Calculated properties

Within PBEsol, SiO2 [Ibam] (-3.6% uniaxial strain along [100], other dimensions held) is found to have a static dielectric constant of 5. Measurements on unstrained SiO2 (amorphous, vitreous silica) find a static permittivity of 3.8 (293 K).